Calculated properties

Compound, Space group, System, Method, Theoretical min. direct gap [eV], experiment
ferroelectric LiNbO₃, R3c, -0.8% axial strain in the [0001] direction, HSE06@PBE, 5.497, "unstrained LiNbO3 (R3c): smallest direct gap 4.0 eV (single crystal, 298 K, direct transition)"